Relaxed structures from a DFT study of these cases:
- interstitial C in AuAl (P21/m)
- C at a vacancy of Au near Au on Al's site in AuAl (P21/m)
- interstitial C next to a vacancy of Al in AuAl (P21/m)
- off-center C on Au's site in AuAl (P21/m)
- the rearranged defect that replaces one Au with C in AuAl (P21/m)

They can include metastable forms and reference structures, such as a clean host or a free molecule. Learned potentials proposed many of the starting structures, and made any amorphous part.

A periodic cell (Al119Au120C), relaxed in r2SCAN:
240
Lattice="-5.8495 10.2845 -12.6805 5.8495 10.2845 12.6805 12.8921 10.2845 -6.3193" pbc="T T T"
Al 7.53 21.429 -17.889
Au 5.761 18.03 -15.897
Au 1.804 16.353 -15.842
Au 8.139 19.712 -15.815
Al 3.422 18.026 -14.727
Al 6.351 16.303 -13.833
Al 6.374 19.712 -13.801
Au 8.771 16.246 -12.81
Au 2.433 16.333 -12.794
Au 8.777 19.712 -12.783
Au 8.771 23.178 -12.81
Au 4.809 14.623 -12.558
Au 4.861 18.006 -12.543
Al 0.917 14.619 -11.531
Al 7.197 14.65 -11.494
Al 7.281 17.971 -11.531
Al 7.281 21.453 -11.531
Al 10.349 26.692 -10.676
Al -2.393 12.887 -10.604
Al 3.863 12.914 -10.642
Al 3.936 16.273 -10.617
Al 10.224 16.266 -10.62
Al 3.924 19.712 -10.616
Al 10.232 19.712 -10.626
Al 10.224 23.158 -10.62
Au 5.465 11.187 -9.605
Au 7.927 12.767 -9.592
Au -0.818 11.137 -9.536
Au 1.52 12.869 -9.487
Au 5.515 14.53 -9.481
Au -0.854 14.649 -9.526
Au 1.593 16.256 -9.483
Au 5.511 17.995 -9.512
Au 7.866 19.712 -9.488
Au 5.511 21.429 -9.512
Au 7.87 16.268 -9.447
Au 7.87 23.156 -9.447
Al -3.179 7.708 -8.385
Al -3.179 11.147 -8.385
Al 3.139 11.15 -8.4
Al 9.457 14.498 -8.414
Al 9.45 18.002 -8.375
Al 9.45 21.422 -8.375
Al 9.457 24.926 -8.414
Al 3.134 14.549 -8.349
Al 3.146 17.98 -8.349
Al -0.228 9.427 -7.476
Al 6.064 9.427 -7.488
Al 6.165 12.784 -7.528
Al -0.22 12.86 -7.492
Al -0.164 16.248 -7.483
Al 6.099 16.277 -7.452
Al 6.115 19.712 -7.461
Al 6.099 23.147 -7.452
Au 2.197 9.427 -6.476
Au 8.546 9.427 -6.537
Au 2.205 12.819 -6.457
Au 8.561 12.788 -6.507
Au 8.518 16.262 -6.468
Au 8.518 23.162 -6.468
Au 2.224 16.277 -6.411
Au 2.153 19.712 -6.423
Au 8.521 19.712 -6.441
Au 10.971 11.145 -6.31
Au 10.971 28.279 -6.31
Au -1.728 7.698 -6.218
Au 4.607 7.716 -6.218
Au 4.607 11.138 -6.218
Au -1.728 11.157 -6.218
Au 4.639 14.501 -6.232
Au -1.72 14.569 -6.233
Au 10.923 14.561 -6.218
Au 4.599 18.007 -6.196
Au 10.902 17.97 -6.219
Au 4.599 21.417 -6.196
Au 10.902 21.454 -6.219
Au 10.923 24.862 -6.218
Al 0.685 7.733 -5.193
Al 7.03 7.75 -5.222
Al 0.685 11.122 -5.193
Al 7.03 11.104 -5.222
Al 0.701 14.524 -5.216
Al 7.063 14.498 -5.227
Al 13.304 17.907 -5.227
Al 0.623 17.986 -5.206
Al 7.027 17.984 -5.185
Al 7.027 21.44 -5.185
Al 13.304 21.517 -5.227
Al 7.063 24.926 -5.227
Al 13.38 28.28 -5.208
Al 13.357 14.626 -5.122
Al 13.357 24.798 -5.122
Al 10.012 9.427 -4.377
Al 3.673 6.049 -4.293
Al 3.631 9.427 -4.293
Al 3.673 12.806 -4.293
Al 10.02 12.816 -4.325
Al 3.753 16.239 -4.297
Al 9.963 16.238 -4.299
Al 3.698 19.712 -4.282
Al 9.977 19.712 -4.29
Al 9.963 23.186 -4.299
Al 10.02 26.608 -4.325
Au 13.994 19.712 -3.412
Au -1.056 4.277 -3.214
Au -1.08 7.71 -3.197
Au 5.26 7.752 -3.181
Au 7.662 9.427 -3.159
Au -1.08 11.145 -3.197
Au 5.26 11.102 -3.181
Au 11.611 11.109 -3.217
Au 7.653 12.787 -3.162
Au 5.303 14.491 -3.213
Au -1.056 14.578 -3.214
Au 11.576 14.561 -3.168
Au 1.405 16.185 -3.177
Au 5.279 17.989 -3.17
Au 11.537 17.982 -3.217
Au 1.361 19.712 -3.169
Au 5.279 21.435 -3.17
Au 11.537 21.442 -3.217
Au 11.576 24.863 -3.168
Au 1.325 6.029 -3.143
Au 1.287 9.427 -3.112
Au 1.325 12.826 -3.143
Au 13.969 12.858 -3.141
Au 7.616 16.25 -3.144
Au 7.627 19.712 -3.125
Au 7.616 23.174 -3.144
Au 13.969 26.566 -3.141
Au 13.93 16.428 -3.017
Au -0.884 17.887 -3.048
Au 13.93 22.996 -3.017
Al 9.2 14.523 -2.051
Al 9.2 24.901 -2.051
Al 2.973 4.341 -2.035
Al 2.912 7.751 -1.985
Al 2.912 11.104 -1.985
Al 9.271 11.113 -2.046
Al 2.973 14.514 -2.035
Al 2.899 17.96 -2.047
Al 9.184 17.971 -2.034
Al 2.899 21.464 -2.047
Al 9.184 21.453 -2.034
Al 14.803 18.398 -1.302
Al 11.906 19.712 -1.252
Al 14.803 21.026 -1.302
Al -0.459 5.984 -1.163
Al 12.2 12.836 -1.152
Al -0.459 12.871 -1.163
Al -0.378 2.659 -1.12
Al 5.864 6.068 -1.118
Al -0.475 9.427 -1.119
Al 5.879 9.427 -1.112
Al 5.864 12.787 -1.118
Al -0.378 16.196 -1.12
Al 5.843 16.202 -1.14
Al 12.148 16.261 -1.074
Al -0.354 19.712 -1.143
Al 5.841 19.712 -1.117
Al 5.843 23.221 -1.14
Al 12.148 23.163 -1.074
C 13.621 19.712 -0.272
Au 1.987 2.626 -0.089
Au 1.971 5.993 -0.134
Au 8.307 9.427 -0.113
Au 8.283 12.807 -0.113
Au 1.971 12.862 -0.134
Au 1.987 16.229 -0.089
Au 8.248 16.215 -0.129
Au 2.022 19.712 -0.121
Au 8.249 19.712 -0.11
Au 8.248 23.209 -0.129
Au 1.936 9.427 -0.042
Au 14.558 16.218 0.02
Au 14.558 23.206 0.02
Au 10.71 11.133 0.138
Au 10.658 14.517 0.123
Au 4.366 17.948 0.112
Au 10.599 17.932 0.141
Au 4.366 21.476 0.112
Au 10.599 21.492 0.141
Au 4.36 4.352 0.172
Au 4.352 7.759 0.21
Au 4.352 11.096 0.21
Au 4.36 14.502 0.172
Al 13.114 18.238 1.009
Al 13.114 21.186 1.009
Al 6.767 14.52 1.149
Al 6.781 17.962 1.128
Al 6.781 21.462 1.128
Al 6.796 7.742 1.183
Al 6.796 11.113 1.183
Al 13.047 14.489 1.187
Al 9.713 16.225 2.039
Al 3.457 19.712 2.033
Al 9.742 19.712 2.025
Au 16.133 19.712 2.028
Al 16.199 23.017 2.004
Al 3.337 6.119 2.136
Al 3.337 12.736 2.136
Al 9.786 12.866 2.064
Al 3.457 16.252 2.076
Al 3.495 9.427 2.243
Au 13.776 16.373 3.088
Au 5.031 18.002 3.144
Au 11.314 17.952 3.076
Au 5.096 7.675 3.179
Au 7.443 9.427 3.241
Au 5.096 11.18 3.179
Au 7.443 12.883 3.198
Au 4.995 14.49 3.155
Au 11.364 14.609 3.199
Au 7.37 16.271 3.193
Au 7.393 19.712 3.186
Au 13.562 19.712 3.224
Al 15.377 18.121 4.149
Al 15.377 21.302 4.149
Al 2.612 4.367 4.288
Al 8.996 11.159 4.331
Al 2.612 14.488 4.288
Al 8.984 14.591 4.331
Al 8.989 17.99 4.28
Al 5.569 9.427 5.174
Al 5.686 12.891 5.198
Al 5.629 16.279 5.189
Al 12.014 16.356 5.152
Au 8.054 16.32 6.224
Au 14.41 16.351 6.173
Au 4.117 7.646 6.272
Au 4.117 11.209 6.272
Au 8.074 12.863 6.269
Au 4.129 14.57 6.448
Au 10.489 14.638 6.449
Al 6.472 11.153 7.475
Al 6.55 14.615 7.465
Al 9.602 12.9 8.383
Au 7.254 12.955 9.504
Au 11.152 14.648 9.467
Au 4.966 11.252 9.632

A periodic cell (Al119Au120C), relaxed in r2SCAN:
240
Lattice="-5.8495 10.2845 -12.6805 5.8495 10.2845 12.6805 12.8921 10.2845 -6.3193" pbc="T T T"
Al 7.476 21.324 -17.895
Au 1.77 16.301 -15.789
Au 5.736 17.99 -15.776
Au 8.105 19.747 -15.761
Al 3.355 18.003 -14.667
Al 6.345 16.288 -13.772
Al 6.343 19.71 -13.774
Au 8.762 16.283 -12.754
Au 8.759 19.705 -12.757
Au 8.783 23.197 -12.756
Au 2.44 16.266 -12.747
Au 4.849 14.541 -12.562
Au -1.494 14.547 -12.521
Au 4.824 18.001 -12.508
Al 0.927 14.527 -11.523
Al 7.28 14.513 -11.535
Al 7.243 17.996 -11.505
Al 7.282 21.476 -11.519
Al 3.899 12.834 -10.652
Al -2.428 12.83 -10.624
Al 3.957 16.263 -10.616
Al 10.252 16.266 -10.604
Al 3.942 19.736 -10.608
Al 10.243 19.723 -10.602
Al 10.284 23.249 -10.628
Au -0.844 11.107 -9.546
Au 5.464 11.143 -9.531
Au 1.538 12.811 -9.502
Au 7.91 12.757 -9.494
Au -0.826 14.541 -9.514
Au 5.526 14.516 -9.534
Au 1.565 16.272 -9.517
Au 7.87 16.252 -9.495
Au 5.511 18.001 -9.482
Au 7.87 19.742 -9.489
Au 5.522 21.478 -9.522
Au 7.918 23.241 -9.474
Al 9.569 25.035 -8.49
Al -3.215 7.707 -8.374
Al 3.13 11.107 -8.369
Al 3.146 14.526 -8.415
Al 9.451 14.52 -8.39
Al 3.122 17.999 -8.387
Al 9.419 17.991 -8.383
Al 9.455 21.477 -8.389
Al -3.179 11.156 -8.347
C 11.49 28.197 -8.032
Al -0.232 9.417 -7.47
Al -0.227 12.826 -7.487
Al 6.141 12.794 -7.492
Al -0.16 16.236 -7.509
Al 6.146 16.231 -7.481
Al 6.145 19.755 -7.476
Al 6.14 23.212 -7.488
Al 6.041 9.413 -7.406
Au 2.209 12.835 -6.488
Au 8.555 12.778 -6.502
Au 2.268 16.213 -6.496
Au 8.553 19.738 -6.456
Au 2.26 19.795 -6.5
Au 8.541 23.204 -6.492
Au 2.185 9.399 -6.434
Au 8.488 9.449 -6.427
Au 8.549 16.248 -6.446
Au 10.951 11.061 -6.279
Au 4.642 14.511 -6.253
Au 4.643 17.993 -6.281
Au 10.922 17.983 -6.256
Au 4.646 21.481 -6.254
Au -1.738 7.716 -6.207
Au 4.581 7.685 -6.184
Au -1.733 11.135 -6.198
Au 4.58 11.148 -6.187
Au 10.928 14.522 -6.226
Au -1.7 14.59 -6.246
Au 10.928 21.487 -6.221
Au 10.922 24.842 -6.21
Au 10.861 28.267 -5.885
Al 0.845 18.024 -5.314
Al 0.662 7.71 -5.168
Al 7.014 7.694 -5.186
Al 0.691 11.148 -5.211
Al 6.999 11.168 -5.162
Al 0.709 14.531 -5.246
Al 7.055 14.5 -5.221
Al 13.344 14.512 -5.192
Al 7.058 17.996 -5.235
Al 13.31 18.012 -5.23
Al 7.058 21.481 -5.219
Al 13.343 21.46 -5.194
Al 7.007 24.84 -5.16
Al 13.327 24.904 -5.192
Al 13.388 28.288 -5.075
Al 3.761 16.27 -4.357
Al 3.779 19.722 -4.361
Al 3.661 5.995 -4.262
Al 3.663 9.429 -4.271
Al 9.984 9.475 -4.253
Al 10.002 12.828 -4.321
Al 3.663 12.856 -4.294
Al 10.041 16.257 -4.304
Al 10.032 19.714 -4.316
Al 9.979 23.143 -4.283
Al 9.957 26.518 -4.245
Al -1.156 17.376 -3.61
Au -1.016 14.715 -3.288
Au 1.359 16.345 -3.291
Au 1.389 19.71 -3.271
Au -1.068 4.234 -3.2
Au -1.078 7.717 -3.158
Au 5.256 11.147 -3.154
Au -1.073 11.188 -3.205
Au 11.593 11.162 -3.164
Au 1.311 12.851 -3.163
Au 11.607 14.539 -3.175
Au 5.284 14.551 -3.205
Au 7.662 16.259 -3.182
Au 13.975 16.303 -3.196
Au 5.315 17.986 -3.231
Au 11.599 17.991 -3.192
Au 7.662 19.706 -3.172
Au 13.978 19.666 -3.187
Au 5.306 21.434 -3.199
Au 11.601 21.428 -3.184
Au 1.292 5.974 -3.141
Au 5.243 7.719 -3.149
Au 7.629 9.426 -3.131
Au 1.288 9.454 -3.144
Au 13.975 12.846 -3.12
Au 7.649 12.86 -3.127
Au 7.641 23.134 -3.115
Au 13.957 23.154 -3.139
Au 11.574 24.839 -3.148
Au 13.952 26.526 -3.089
Al 2.889 14.602 -2.078
Al 2.953 18 -2.115
Al 9.243 17.981 -2.061
Al 2.927 21.412 -2.063
Al 2.913 4.306 -1.992
Al 2.846 7.71 -2.024
Al 2.885 11.149 -2.023
Al 9.226 11.149 -2.019
Al 9.256 14.572 -2.037
Al 9.239 21.405 -2.038
Al 9.203 24.853 -2.009
Al -0.445 19.601 -1.346
Al -0.453 12.898 -1.181
Al -0.458 16.242 -1.179
Al 5.885 16.291 -1.168
Al 5.88 19.682 -1.158
Al 12.187 19.686 -1.156
Al -0.428 2.552 -1.13
Al -0.45 5.953 -1.144
Al 5.877 5.98 -1.097
Al 5.886 9.442 -1.116
Al -0.466 9.471 -1.139
Al 5.862 12.887 -1.126
Al 12.229 12.886 -1.094
Al 12.294 16.297 -1.131
Al 5.85 23.108 -1.116
Al 12.217 23.097 -1.109
Au 1.917 16.332 -0.183
Au 1.915 19.631 -0.203
Au 14.579 19.691 -0.22
Au 1.962 2.503 -0.11
Au 1.959 5.991 -0.061
Au 1.962 9.439 -0.101
Au 8.296 9.45 -0.076
Au 1.955 12.896 -0.128
Au 8.292 12.886 -0.115
Au 8.292 16.292 -0.145
Au 8.291 19.671 -0.137
Au 8.278 23.105 -0.115
Au 14.618 23.057 -0.08
Au 14.679 16.329 -0.004
Au 4.365 7.717 0.105
Au 4.358 11.158 0.123
Au 10.702 11.165 0.129
Au 4.34 14.614 0.101
Au 10.732 14.622 0.132
Au 4.36 17.981 0.112
Au 10.719 17.964 0.121
Au 4.344 21.366 0.122
Au 10.69 21.389 0.132
Al 6.777 7.726 1.149
Al 6.776 11.176 1.148
Al 6.762 14.606 1.123
Al 6.77 17.98 1.145
Al 6.772 21.37 1.127
Al 13.159 14.668 1.204
Al 13.148 18.025 1.191
Al 13.115 21.309 1.172
Al 3.461 9.415 2.04
Al 3.422 12.874 2.034
Al 9.765 12.894 2.033
Al 3.384 16.288 2.032
Al 9.706 16.263 2.047
Al 3.38 19.687 2.026
Al 9.73 19.691 2.044
Al 16.129 23.039 2.047
Al 3.478 6.008 2.06
Au 16.065 19.498 2.16
Au 5.022 11.159 3.15
Au 4.998 14.588 3.139
Au 4.992 17.988 3.149
Au 5.054 7.726 3.173
Au 7.406 9.447 3.186
Au 7.385 12.892 3.176
Au 11.344 14.597 3.161
Au 7.366 16.264 3.211
Au 11.259 17.953 3.154
Au 7.371 19.703 3.201
Au 13.715 16.388 3.258
Au 13.548 19.647 3.322
Al 15.382 21.257 4.198
Al 2.634 4.335 4.319
Al 2.694 7.665 4.342
Al 2.642 11.125 4.263
Al 8.991 11.194 4.27
Al 2.66 14.543 4.334
Al 8.979 14.571 4.331
Al 8.947 17.986 4.316
Al 15.362 18.049 4.361
Al 5.635 9.416 5.201
Al 5.636 12.871 5.192
Al 5.608 16.281 5.22
Al 11.936 16.276 5.215
Au 8.041 12.825 6.244
Au 14.346 16.244 6.234
Au 8.029 16.295 6.249
Au 4.146 11.136 6.402
Au 4.25 7.585 6.484
Au 4.113 14.548 6.48
Au 10.43 14.57 6.497
Al 6.499 11.128 7.477
Al 6.538 14.555 7.468
Al 9.555 12.862 8.397
Au 7.224 12.91 9.526
Au 11.12 14.581 9.531
Au 4.922 11.183 9.556
